First-principles data

compound; symmetry; case; functional; remark; result
amorphous InGaZnO_x (In/Ga/Zn molar ratio 1/2/1); -; "Zn atom (bonded to 4 O; to 5 O without the defect; 2.17 Å from the defect) at an O vacancy (charge +2; the missing O was bonded to 2 Ga and 1 Zn; nearest metals Zn at 2.2 Å, Ga at 2.3 Å, Ga at 2.6 Å, Zn at 3.3 Å and Zn at 3.5 Å)"; LAK on r²SCAN geometries; "such values missed their lab check; a learned potential made the glass"; ⁶⁷Zn C_Q -25.8 MHz
TiSi2; Fddd; Si vacancy, with a the shortest axis and c the longest; RPBE + dilute-defect thermodynamics with r²SCAN vibrations; the same calculation in r2SCAN missed its lab check on diffusion in compounds; "log10 of the equilibrium defect site fraction (per lattice site) at 400 °C, on-stoichiometry -15.8; log₁₀ of the thermal-equilibrium defect concentration per lattice site at 400 °C for an 0.2 at.% Si excess -20.8; log₁₀ of the thermal-equilibrium defect concentration per lattice site at 400 °C for an 0.2 at.% Ti excess -11.4"
W(110) surface covered by half a monolayer of oxygen on triply coordinated sites in a (2×1) pattern; -; reaction aniline → NHPh* + H* (by N-H scission, with the H going to the surface's O), cell footprint 1.13 nm²; RPBE//r²SCAN+rVV10; r2SCAN+rVV10 missed its lab check on barriers; "barrier height measured from the adsorbed state 1.03 eV; saddle-point energy relative to the isolated reactants 1.09 eV"
dehydrated amorphous SiO₂ with strained, exposed Si sites and 1.4 free OH/nm²; -; "O atom (in C3H7O; bonded to C, and to Si of the surface; accepting an H bond from O) of reacted iPrOH (split into C3H7O (on Si) and H (on O)), surface coverage 0.69 nm⁻²"; r²SCAN+rVV10; "one small patch, and a learned potential made the glass; the surface is metastable, as it has a lower form; other products may be lower"; "length of the O–C bond 1.46 Å; d(O–Si_surf) 1.62 Å; H···acceptor distance of the hydrogen bond accepted from O 1.82 Å; height along the surface normal, measured from the adsorbate-free slab's topmost heavy atom -0.1 Å"
otherwise H-covered 3C-SiC(001)-2×1; -; band of the Si-H stretch of SiH bonded to two C and Si (one mode per cell) at the reacting site after the step C2H2(g) → C2H2* (at the two atoms of one dimer (bare Si and bare Si)), cell covering 1.5 square nanometres; r²SCAN+rVV10; "not checked against measurements; the product may have lower forms"; absolute IR intensity A per cell (E-field perpendicular to the surface) 12 km/mol
elemental silicon-I; -; interstitial vanadium, total magnetic moment 3 μB for q = +2 and 4 μB for q = +1; DFT (r2SCAN); "this level is far from its measurements; such barriers missed their lab check, and real ones can be far lower"; "classical barrier for hole capture at charge state +1 (configuration-coordinate diagram) 0.42 eV; Marcus barrier for valence-band hole capture by the +1 charge state 0.46 eV"
single Cl-for-O substitution in a low-density model of amorphous InGaZnO₄ at 5.24 g/cm³; -; site: O, original coordination: 2 Ga (1.84, 1.84 Å) + 1 Zn (2.04 Å), Fermi level: CBM, reference states: ½Cl₂ and ½O₂; DFT (r2SCAN); "a learned potential made the glass; not checked against measurements; one site in one model"; formation energy in charge state +1 1.64 eV
ScAl₇N₈; Cm; point defect Znᵢ, ordered structure, atoms exchanged with the bulk elements; rev-vdW-DF2 with HSE06 band edges; "a lower state may be missing; not checked against measurements"; "formation energy ΔEf with the Fermi level at the center of the bandgap 4.68 eV; lowest-formation-energy charge state at midgap 2 e"
organosilicate glass (SiCOH) with CH2 as a quarter of its bridges (modelled as Si32C16O48H32); -; one N2 molecule; PBE0-D3(BJ) on r²SCAN+rVV10 geometries; "not checked against measurements; the glass is a bond-switching model; in some cells the top is approximate, as no saddle converged"; "activation energy for permeation, from the gas phase to the top of the easiest path through the glass (median of 5 cells) 0.57 eV; median Ea for diffusion (highest transition state on the easiest route through the glass vs. the most stable site, n = 5 cells) 0.85 eV"
arsenic substituting for a single silicon atom 3.1 Å beneath the nickel-terminated (100) surface of delta-Ni₂Si; -; unit cell with b < a < c; BEEF-vdW on rescaled rev-vdW-DF2 geometries; "the same calculation in rev-vdW-DF2 missed its lab check on pure metals; run without spin, though it may be magnetic"; ΔE_seg (this site minus the equivalent site at 3.5 Å depth) -0.04 eV
hydroxyl-covered β-Ga₂O₃(010) surface bearing 5.8 terminal and 5.8 bridging OH groups nm⁻²; -; reaction O-H* + InCp → O-In* + CpH (first ligand exchange), cell cross-section 1.37 nm² parallel to the surface; transition-state theory on rev-vdW-DF2//r²SCAN+rVV10; r2SCAN+rVV10 missed its lab check on barriers; "log10(k/s⁻¹) from the adsorbed state at 300 °C 8.6; log10(k/s⁻¹) from the adsorbed state at 400 °C 9.2"
CsCl-type RuAl bicrystal with Ta-for-Ru substitution at its Σ5 (310)[001] symmetric tilt boundary; -; 3.55 solute atoms/nm²; DFT (r2SCAN); -; "minimum Ta–Ru separation 2.53 Å; minimum Ta–Al separation 2.69 Å; d_min(Ta-Ta) 2.98 Å; additional expansion perpendicular to the boundary plane vs. the clean boundary 0.19 Å"
molybdenum; Im3̄m; titanium replacing molybdenum at the pure screw (1/2)⟨111⟩ dislocation, b = 1/2⟨111⟩, line direction ⟨111⟩, defect spacing of 8.1 Å along the line; r²SCAN on PBEsol geometries; "this method missed its lab check in other metals; only the best place tried, as it's hardly bound or is repelled"; binding energy to the dislocation (positive = attractive) 0.04 eV
hydrogenated a-SiCN containing 39 atom % H (Si₃₆N₂₂C₂₈H₅₄ supercell); -; reaction Si-CH3 + HF → Si-F + CH4 of one molecule with one Si-CH3 bond, in the cleavage product of one 1.87 Å bond selected for a low-lying TS, attacked Si originally coordinated to 2 N and 2 C, departing C to 3 H and 1 Si at 110°, 111° and 113° relative to that bond; r²SCAN+rVV10; the glass is a bond-switching model; Si–F_mol distance at the attacked Si 1.62 Å
nitrogen substituting for oxygen in amorphous indium gallium zinc oxide (In:Ga:Zn = 2:1:3); -; site: O, original coordination: 2 Zn (1.85, 2.10 Å) + 1 In (2.15 Å), Fermi level: CBM, reference states: ½N₂ and ½O₂; hybrid DFT (HSE06); "a learned potential made the glass; not checked against measurements, and a related check on crystals missed; a single hole may be bound too weakly; one site in one model"; formation energy in charge state 0 4.60 eV
cleavage of the Si–C bond in Si(CH₃)₂(OH)-CH₃, a molecular model of low-k organosilicate glass, by the F⁻ ion in water; -; 3 extra explicit H2O, [etchant] = 1 M, direct route, no adduct; ωB97M-V/C-PCM//B3LYP-D4; this method missed its lab check; "ΔG(separated reactants → reactant complex) at 25 °C 25.9 kJ mol⁻¹; Gibbs energy of the transition state relative to the separated reactants (Si-F forms, Si-C breaks and H transfer, 25 °C) 167.1 kJ/mol; ΔG of the product complex vs. separated reactants (25 °C) -59.5 kJ mol⁻¹"